Computed values

hcp Mg (space group P63/mmc), -2.4% biaxial strain in the (11-20) plane by EAM (force field) (remark: without LO-TO splitting) -> top zone-centre optical mode 350 1/cm; vs measured: unstrained Mg (hcp, P63/mmc): highest zone-centre phonon = 7.23 THz (290 K, Γ3+ mode, from force-constant fit to measured phonon data)
Ag2AuIn (space group Fm-3m) by DFT-PBE -> volume 19.1 Å^3/atom
Ta3Ge5 (space group P4/mmm) by DFT-PBEsol -> calculated bandgap energy 0.00 eV
ZrNb2MoN4 (space group P3m1), on the lattice of ZrW2MoN4 by DFT-r2SCAN -> calculated bandgap energy 0.00 eV
Mo3ReS8 (space group Imm2), -1% biaxial strain in the (001) plane by GFN1-xTB (tight binding) (remark: doubtful: it relaxed to a cell whose proportions differ from the given one's by over 8%) -> density of states within about 0.4 eV of the Fermi energy 0.232 states/eV per atom, energy relative to the unstrained structure 1.144 meV atom⁻¹, avg. in-plane stress (+ = tension) -1.042 GPa
TiIr2PdSi4 (space group Pm) by DFT-PBEsol -> volume 14.2 Å^3/atom
YbPd2Pb2 (space group I4/mmm) by PET-OMat-S (machine-learned potential) (remark: doubtful: it relaxed to a cell whose proportions differ from the given one's by over 8%; without LO-TO splitting) -> top zone-centre optical mode 166 1/cm
RuNi2Cd (space group Fm-3m) by DFT-PBE -> magnetic moment per atom 0.60 μB/atom
CdZnSe2 (space group P3m1) by rev-vdW-DF2 -> energy relative to the R3m phase 4.33 meV atom⁻¹
Ga4N3Cl3, 2D sheet by PBE+D3(BJ) (remark: doubtful) -> valence band maximum below the vacuum level 6.54 eV
Zr3Mo2CrN6 (space group P3m1) by DFT-r2SCAN (remark: not the ground state) -> magnetic moment per atom 0.20 μB/atom
InAlO3 (space group P63/mmc) by DFT-PBE -> CBM effective mass 0.27 m₀
rutile SnO2 (space group P42/mnm) by DFT (LDA) -> bulk modulus B_0 207 GPa; vs measured: bulk modulus = 212.3 GPa (rutile)
BaSrTi2O6 (space group Amm2), -2.4% biaxial strain in the (001) plane by DFT-PBEsol -> lowest optical phonon frequency at Γ (imaginary shown as negative) 101.2 1/cm
honeycomb Na2IrO3, +2.25% uniaxial strain along [100] by DFT-PBE -> magnetic moment per atom 0.17 μB/atom
HgGaSn2O6 (space group R3) by SevenNet-0 (machine-learned potential) -> G_H 41.94 GPa, isotropic Young's modulus in the Voigt–Reuss–Hill (VRH) scheme 112.3 GPa, C11 224.7 GPa, C12 120.2 GPa, C13 73.49 GPa, C33 130.0 GPa